Computed values

Task: estimate the LDA result for Ge₂Y₂Te₅ (P3̄m1) ((0001) in-plane biaxial strain of +1.5%, no out-of-plane cell relaxation).
Answer: energy relative to the unstrained structure 4.151 meV per atom and average in-plane stress (σxx + σyy)/2 (tensile > 0) 1.446 GPa

Task: estimate the PBEsol result for ZnCdGe₂O₆ (R3).
Answer: computed smallest valence-to-conduction band gap at the same k-point 1.772 eV

Task: estimate the PET-OMat-S (machine-learned potential) result for ordered Sn₀.₅Ge₀.₅Te (P4/mmm) ((100) plane strained biaxially by +1%).
Answer: average volume per atom 30.4 A^3/atom

Q: What does PBE give for Cu₂Cd₃P₁₀ (R3m) (+0.5% [11̄00] uniaxial strain)?
A: The average volume per atom is 20.0 A^3/atom.